| formula | symmetry | case | functional | remark | electron band mass [mₑ] |
|---|---|---|---|---|---|
| bromine | C2/m | - | HSE06+D3(BJ) | doubtful | 0.49 |
| Sn4Ge4SeSTe6 | Pm | - | PBEsol | doubtful: the gap is so narrow that the bands may be inverted | 0.14 |
| InAl₅N₆ | P3m1 | biaxially strained by -3% in the (0001) plane, cell otherwise fixed | GLLB-SC | - | 0.53 |
| Hf₂PdS₆ | P1̄ | - | GLLB-SC | - | 0.71 |
| Al₃GaO₄ | C2 | biaxial ε∥ = +2%, (001) plane | PBEsol | doubtful | 0.89 |
| In₂Al₃N₅ | C2/m | - | r2SCAN | doubtful | 0.25 |
| ScTaN₂O | Fmmm | - | SCAN | doubtful | 0.93 |
| Sr2CuGaO3S | P4/nmm | +3.6% shear strain between [001] and [110] | HSE06 | - | 0.30 |
| Mg5SeTe4 | I-4 | - | WC | - | 0.17 |
| C₄H₈N₃O₄As | P1 | with the lattice vectors of C₄H₈N₃O₄P | r2SCAN+D3(BJ) | doubtful: two programs disagree under rVV10 | 5.00 |
| C₁₀H₈I₂N₂Pd | C2/c | - | r2SCAN+rVV10 | doubtful | 2.21 |
| C9H3BCl4F2N2 | P-1 | at 3 GPa | LDA | - | 2.43 |
| LiCdBN2 | I-4m2 | on the lattice of LiMgBN2 | r2SCAN | - | 0.47 |
| Ag₃NO₃Se | R3c | - | r2SCAN | - | 0.47 |
| YAlO₂S | P4mm | - | PBEsol | - | 0.44 |
| strontium stannate | Imma | biaxial ε∥ = +2%, (100) plane | PBEsol | - | 0.34 |
| ferroelectric orthorhombic zirconia | - | [010]–[100] shear strain: +4.5% | mBEEF | doubtful | 1.97 |
| C2H4O2SSe | Pc | at 4.5 GPa | r2SCAN+D3(BJ) | - | 0.83 |
| NaBi₂S₃F | P2₁/m | - | PBEsol | - | 0.30 |
| La3CuZrS7 | P63 | +2.4% biaxial strain in the (10-10) plane, other dimensions held | HISS | - | 0.73 |
| CsCuBr₂I | I4/mmm | - | r2SCAN | doubtful: the gap is so narrow that the bands may be inverted | 0.35 |
| digallium pentatelluride | Cmc2₁ | - | N12 | doubtful | 0.32 |
| AgHF2 | P63/mmc | +2.4% biaxial strain in the (0001) plane, other dimensions held | WC | - | 0.60 |
| CaN6 | Fddd | -2.4% biaxial strain in the (100) plane | LDA | - | 0.81 |